| formula | symmetry | functional | remark | result |
|---|---|---|---|---|
| monoclinic PaRbBr<sub>5</sub> | C2/c, no. 15 | r2SCAN+rVV10 | - | E<sub>f</sub> -1.8 eV atom⁻¹ |
| rhombohedral ZnTiSnP<sub>3</sub>O<sub>12</sub> | R3c, no. 161 | r2SCAN+U | - | principal component of the electric field gradient at the zinc site -1.99 ×10²¹ V/m²; zinc electric field gradient (EFG) asymmetry parameter 0.00; absolute value of the nuclear quadrupole coupling constant of zinc 5.87 MHz; max. NQR freq. (Zn) 1.76 MHz; principal component of the electric field gradient at the titanium site -9.15 ×10²¹ V/m²; titanium electric field gradient (EFG) asymmetry parameter 0.00 |
| triclinic Au<sub>2</sub>RbF<sub>8</sub> | P-1, no. 2 | HSE06 | - | calculated direct band gap 0.48 eV |
| La5SiTe4 | I4/m | r2SCAN+rVV10 | - | total DOS at the Fermi energy calculated with SOC 0.54 per eV per atom |
| monoclinic MnSrGe<sub>2</sub> | P2<sub>1</sub>/m, no. 11 | r2SCAN | - | modulus of rigidity (G) 27.1 GPa; Young's modulus 69.8 GPa; Poisson's coefficient ν 0.29; calculated density 5.35 g/cm^3; bulk modulus 54.4 GPa; elastic anisotropy (universal index) 1.2 |
| orthorhombic RhLa<sub>3</sub>Si<sub>2</sub> | Pnma, no. 62 | r2SCAN | - | number of 5d electrons per lanthanum atom in filled states 2.1; centroid of the occupied La 5d PDOS (E<sub>F</sub> = 0) -2.05 eV; number of 4f electrons per lanthanum atom in filled states 0.2; centroid of the occupied La 4f PDOS (E<sub>F</sub> = 0) -1.52 eV; number of 4d electrons per rhodium atom in filled states 8.3; centroid of the occupied Rh 4d PDOS (E<sub>F</sub> = 0) -2.66 eV |
| monoclinic RhNi<sub>2</sub>Si<sub>2</sub> | C2/m, no. 12 | r2SCAN | - | real part of the dielectric function at 633 nm 5.4; imaginary part of the dielectric function at 633 nm 19 |
| orthorhombic Au<sub>6</sub>PdMg | Fmmm, no. 69 | r2SCAN | - | unscreened Drude plasma energy 7.20 eV; lowest unscreened intraband plasma energy over electric-field directions 6.71 eV; localized surface plasmon resonance quality factor −ε<sub>1</sub>/ε<sub>2</sub> at 633 nm 0.92; percentage of solar radiation absorbed by an opaque slab 27 %; fraction of daylight transmitted by a 10-nm-thick film 41 %; spectral extent of optical hyperbolicity 0.00 eV |
| monoclinic Ag<sub>2</sub>SO<sub>3</sub> | P2<sub>1</sub>/c, no. 14 | r2SCAN with spin–orbit coupling | - | SOC-induced valence-band spin splitting 0.00 meV; spin-splitting parameter α of the valence band 0.00 eV Å; CB spin splitting 0.00 meV; conduction band spin splitting parameter α<sub>c</sub> 0.00 eV Å |
| monoclinic TiCrAgS<sub>4</sub> | P2, no. 3 | r2SCAN | - | volume 19 Å^3/atom |
| tetragonal Ga<sub>3</sub>Zn<sub>4</sub>MgLa<sub>2</sub> | P-4m2, no. 115 | r2SCAN | - | density of states at the Fermi energy 0.33 per eV per atom |
| triclinic Zn<sub>2</sub>Cu<sub>6</sub>Ge | P-1, no. 2 | r2SCAN | - | average atomic basin volume of copper from Bader analysis 12.0 Å3; average atomic basin volume of zinc from Bader analysis 11.9 Å3; average atomic basin volume of germanium from Bader analysis 15.1 Å3 |
| tetragonal CuLaSi | I4<sub>1</sub>md, no. 109 | r2SCAN | - | number of 3p electrons per silicon atom in filled states 3.3; centroid of the occupied Si 3p PDOS (E<sub>F</sub> = 0) -2.16 eV |
| monoclinic Ag<sub>5</sub>BrCl<sub>5</sub> | C2/m, no. 12 | r2SCAN | - | Bader partial charge averaged over Ag sites 0.66 e; Bader partial charge averaged over Br sites -0.45 e; Bader partial charge averaged over Cl sites -0.57 e |
| C12H12BiI3N2 | P-1 | r2SCAN shifted to the HSE06 gap with spin–orbit coupling | - | refractive index at 589 nm in a direction 42° from the a axis 2.00; refractive index n for 589 nm light polarised at 20° to the c axis 2.18; refractive index at 589 nm in a direction 48° from the a axis 2.34 |
| orthorhombic Al<sub>3</sub>YCaO<sub>7</sub> | Cmm2, no. 35 | r2SCAN | - | E<sub>f</sub> -3.4 eV atom⁻¹ |
| Nb4InC3 | P63/mmc | r2SCAN | metallic, and in good metals electrons carry most of the heat | ratio of bulk to shear moduli (K/G) 1.54; speed of longitudinal sound waves 7.12 km/s; shear-wave speed c<sub>s</sub> 4.20 km/s; average sound velocity 4.65 km/s; θ<sub>Debye</sub> 582 K; minimum lattice thermal conductivity κ<sub>min</sub> 1.5 W/m·K |
| Sr2IBr3 | R-3m | r2SCAN+rVV10 | - | hole eff. mass (ab plane) 1.8 m0; hole mass parallel to the c-axis 0.71 m0 |
| hexagonal InPt<sub>2</sub>Ce | P6<sub>3</sub>/mmc, no. 194 | r2SCAN | - | worst-axis resistivity scaling figure of merit ρ<sub>0</sub> × λ 18.2 ×10⁻¹⁶ Ω m²; spin polarization of the current -38 % |
| tetragonal NpNa<sub>2</sub>Cl<sub>6</sub> | P4<sub>2</sub>/mnm, no. 136 | HSE06 | - | calculated direct band gap 3.62 eV |
| Na3TmI6 | C2 | r2SCAN+rVV10 | - | Bader partial charge averaged over Na sites 0.86 e; Bader partial charge averaged over Tm sites 1.93 e; Bader partial charge averaged over I sites -0.75 e |
| CsRbTeSe | P3m1 | r2SCAN+rVV10 | - | conduction-band effective mass 0.32 m0 |
| tetragonal In<sub>5</sub>PtPd<sub>4</sub> | P4/mmm, no. 123 | r2SCAN | - | σ<sub>abs</sub>/V for a small spherical nanoparticle in water at λ = 400–700 nm 28 μm²/μm³; σ<sub>abs</sub>/V for a small spherical nanoparticle in water at λ = 700–1350 nm 4.2 μm²/μm³ |
| orthorhombic Al<sub>5</sub>Pd<sub>2</sub>Sr | Immm, no. 71 | r2SCAN | - | worst-axis resistivity scaling figure of merit ρ<sub>0</sub> × λ 19.0 ×10⁻¹⁶ Ω m² |